* Zr3Ni3Sb4 (space group I-43d, #220), 121Sb Mössbauer parameters: r2SCAN Sb Mössbauer shift δ (w.r.t. InSb) 1.78 mm/s, quadrupole coupling eQV_zz at the Sb site 4.34 mm/s, Vzz at the Sb nucleus -9.89 ×10²¹ V/m², antimony electric field gradient (EFG) asymmetry parameter 0.00
* LiSb4F13 (space group I-4), 121Sb Mössbauer spectrum: r2SCAN Sb Mössbauer shift δ (w.r.t. InSb) -7.45 mm/s, quadrupole coupling eQV_zz at the Sb site 15.11 mm/s, Vzz at the Sb nucleus -34.5 ×10²¹ V/m², antimony electric field gradient (EFG) asymmetry parameter 0.16
* RbCaSbS4 (space group P2_1/m, #11), 121Sb Mössbauer parameters: r²SCAN+rVV10 Sb Mössbauer shift δ (w.r.t. InSb) 3.01 mm/s, quadrupole coupling eQV_zz at the Sb site 0.93 mm/s, Vzz at the Sb nucleus 2.12 ×10²¹ V/m², antimony electric field gradient (EFG) asymmetry parameter 0.98
* PtAu2Sn2Sb2 (space group C2/m, #12), 121Sb Mössbauer parameters: r2SCAN Sb Mössbauer shift δ (w.r.t. InSb) -1.17 mm/s, quadrupole coupling eQV_zz at the Sb site -3.46 mm/s, Vzz at the Sb nucleus 7.90 ×10²¹ V/m², antimony electric field gradient (EFG) asymmetry parameter 0.20
* sodium pentafluoroantimonate (space group P2_12_12_1, #19), 121Sb Mössbauer parameters: r2SCAN Sb Mössbauer shift δ (w.r.t. InSb) -5.50 mm/s, quadrupole coupling eQV_zz at the Sb site 11.64 mm/s, Vzz at the Sb nucleus -26.5 ×10²¹ V/m², antimony electric field gradient (EFG) asymmetry parameter 0.22
* Sr2Pt4Sn3Sb (space group P-4m2, #115), 121Sb Mössbauer parameters: r2SCAN Sb Mössbauer shift δ (w.r.t. InSb) 0.58 mm/s, quadrupole coupling eQV_zz at the Sb site 6.34 mm/s, Vzz at the Sb nucleus -14.5 ×10²¹ V/m², antimony electric field gradient (EFG) asymmetry parameter 0.00
* SrLaNi2Sb2 (space group P-3m1, #164), 121Sb Mössbauer parameters: r2SCAN Sb Mössbauer shift δ (w.r.t. InSb) 2.02 mm/s, quadrupole coupling eQV_zz at the Sb site 2.49 mm/s, Vzz at the Sb nucleus -5.69 ×10²¹ V/m², antimony electric field gradient (EFG) asymmetry parameter 0.00
* RbSnSbSe3 (space group P21/m), 121Sb Mössbauer spectrum: r²SCAN+rVV10 Sb Mössbauer shift δ (w.r.t. InSb) -8.19 mm/s, quadrupole coupling eQV_zz at the Sb site 1.70 mm/s, Vzz at the Sb nucleus -3.88 ×10²¹ V/m², antimony electric field gradient (EFG) asymmetry parameter 0.08
* Zr2Pt2GaSb (space group I-42d), 121Sb Mössbauer spectrum: r2SCAN Sb Mössbauer shift δ (w.r.t. InSb) 2.18 mm/s, quadrupole coupling eQV_zz at the Sb site -0.70 mm/s, Vzz at the Sb nucleus 1.61 ×10²¹ V/m², antimony electric field gradient (EFG) asymmetry parameter 0.00
* Sr8BiSb3I4 (space group R-3m), 121Sb Mössbauer spectrum: r²SCAN+rVV10 Sb Mössbauer shift δ (w.r.t. InSb) 1.54 mm/s, quadrupole coupling eQV_zz at the Sb site -2.51 mm/s, Vzz at the Sb nucleus 5.73 ×10²¹ V/m², antimony electric field gradient (EFG) asymmetry parameter 0.10
* RbSbO2 (space group C2/c, #15), 121Sb Mössbauer parameters: r2SCAN Sb Mössbauer shift δ (w.r.t. InSb) -1.04 mm/s, quadrupole coupling eQV_zz at the Sb site 16.75 mm/s, Vzz at the Sb nucleus -38.2 ×10²¹ V/m², antimony electric field gradient (EFG) asymmetry parameter 0.58
* CsRb2AlSb2 (space group Ibam, #72), 121Sb Mössbauer parameters: r²SCAN+rVV10 Sb Mössbauer shift δ (w.r.t. InSb) 0.83 mm/s, quadrupole coupling eQV_zz at the Sb site 7.63 mm/s, Vzz at the Sb nucleus -17.4 ×10²¹ V/m², antimony electric field gradient (EFG) asymmetry parameter 0.39
* V4C2SbS (space group P-6m2, #187), 121Sb Mössbauer parameters: r2SCAN Sb Mössbauer shift δ (w.r.t. InSb) -0.07 mm/s, quadrupole coupling eQV_zz at the Sb site 10.76 mm/s, Vzz at the Sb nucleus -24.5 ×10²¹ V/m², antimony electric field gradient (EFG) asymmetry parameter 0.00
* β-magnesium silver antimonide, 121Sb Mössbauer parameters: r2SCAN Sb Mössbauer shift δ (w.r.t. InSb) 0.57 mm/s, quadrupole coupling eQV_zz at the Sb site -2.69 mm/s, Vzz at the Sb nucleus 6.14 ×10²¹ V/m², antimony electric field gradient (EFG) asymmetry parameter 0.00
* RbNp2SbS8 (space group Cm, #8), 121Sb Mössbauer parameters: r²SCAN+rVV10 Sb Mössbauer shift δ (w.r.t. InSb) -4.31 mm/s, quadrupole coupling eQV_zz at the Sb site 9.54 mm/s, Vzz at the Sb nucleus -21.8 ×10²¹ V/m², antimony electric field gradient (EFG) asymmetry parameter 0.68
* Na3ScSb2Se6 (space group C2/m), 121Sb Mössbauer spectrum: r²SCAN+rVV10 Sb Mössbauer shift δ (w.r.t. InSb) -8.27 mm/s, quadrupole coupling eQV_zz at the Sb site 0.15 mm/s, Vzz at the Sb nucleus -0.33 ×10²¹ V/m², antimony electric field gradient (EFG) asymmetry parameter 0.65